crystal & symmetry & theory & result \\
\hline
orthorhombic EuEr$_2$S$_4$ & Pnma, no. 62 & DFT-r2SCAN & 44 component of the elastic stiffness tensor in Voigt notation 46.0 GPa; 55 component of the elastic stiffness tensor in Voigt notation 28.0 GPa; 66 component of the elastic stiffness tensor in Voigt notation 35.0 GPa \\
orthorhombic Ti$_5$WMn$_6$ & Cmmm, no. 65 & DFT-r2SCAN & 44 component of the elastic stiffness tensor in Voigt notation 44.7 GPa; 55 component of the elastic stiffness tensor in Voigt notation 42.6 GPa; 66 component of the elastic stiffness tensor in Voigt notation 99.7 GPa \\
rhombohedral Sr$_6$CdZr(BO$_3$)$_6$ & R-3, no. 148 & DFT-r2SCAN & 11 component of the elastic stiffness tensor in Voigt notation 118 GPa; 12 component of the elastic stiffness tensor in Voigt notation 42.1 GPa; 13 component of the elastic stiffness tensor in Voigt notation 54.4 GPa; 33 component of the elastic stiffness tensor in Voigt notation 168 GPa; 44 component of the elastic stiffness tensor in Voigt notation 46.4 GPa; 14 component of the elastic stiffness tensor in Voigt notation -1.8 GPa \\
CoIrS4 & P21/c & DFT-r2SCAN & 44 component of the elastic stiffness tensor in Voigt notation 86.0 GPa; 55 component of the elastic stiffness tensor in Voigt notation 78.6 GPa; 66 component of the elastic stiffness tensor in Voigt notation 78.1 GPa; 15 component of the elastic stiffness tensor in Voigt notation 16.7 GPa; 25 component of the elastic stiffness tensor in Voigt notation -4.0 GPa; 35 component of the elastic stiffness tensor in Voigt notation -14.9 GPa \\
orthorhombic ordered Ba$_{1.5}$Ca$_{0.5}$Si & Ibam, no. 72 & DFT-r2SCAN & 44 component of the elastic stiffness tensor in Voigt notation 9.8 GPa; 55 component of the elastic stiffness tensor in Voigt notation 20.2 GPa; 66 component of the elastic stiffness tensor in Voigt notation 15.5 GPa \\
hexagonal Ni$_2$BiTe & P-6m2, no. 187 & DFT-r2SCAN & 11 component of the elastic stiffness tensor in Voigt notation 163 GPa; 12 component of the elastic stiffness tensor in Voigt notation 81.2 GPa; 13 component of the elastic stiffness tensor in Voigt notation 76.2 GPa; 33 component of the elastic stiffness tensor in Voigt notation 155 GPa; 44 component of the elastic stiffness tensor in Voigt notation 42.1 GPa \\
tetragonal ordered Sr$_{1.5}$Ca$_{0.5}$Zn & P4/mmm, no. 123 & DFT-r2SCAN & 11 component of the elastic stiffness tensor in Voigt notation 43.3 GPa; 12 component of the elastic stiffness tensor in Voigt notation 9.3 GPa; 13 component of the elastic stiffness tensor in Voigt notation 12.3 GPa; 33 component of the elastic stiffness tensor in Voigt notation 35.2 GPa; 44 component of the elastic stiffness tensor in Voigt notation 15.3 GPa; 66 component of the elastic stiffness tensor in Voigt notation 14.1 GPa \\
Ag6MnF12 & R-3 & r2SCAN+U & 15 component of the elastic stiffness tensor in Voigt notation -1.6 GPa \\